{"compound": "Mo3Mn3C", "space_group": "Fd-3m", "method": "r2SCAN", "magnetic moment per atom [μB/atom]": 0.41}
{"compound": "Mn4CoAl5", "space_group": "P4/mmm", "method": "r2SCAN", "magnetic moment per atom [μB/atom]": 0.00}
{"compound": "Y7Te2", "space_group": "Pnma, orthorhombic", "method": "r2SCAN+rVV10", "magnetic moment per atom [μB/atom]": 0.05}
{"compound": "PuKRb2F6", "space_group": "C2/m, monoclinic", "method": "r2SCAN", "magnetic moment per atom [μB/atom]": 0.50}
{"compound": "PuPbBa2O6", "space_group": "Fm-3m, cubic", "method": "r2SCAN", "magnetic moment per atom [μB/atom]": 0.00}
{"compound": "AuY2Ge2", "space_group": "C2/m, monoclinic", "method": "r2SCAN", "magnetic moment per atom [μB/atom]": 0.07}
{"compound": "Ag2MnSnSe4", "space_group": "Pmn21", "method": "r2SCAN+rVV10", "magnetic moment per atom [μB/atom]": 0.00}
{"compound": "W2CrTe2Se4", "space_group": "Pc, monoclinic", "method": "r2SCAN+rVV10", "magnetic moment per atom [μB/atom]": 0.00}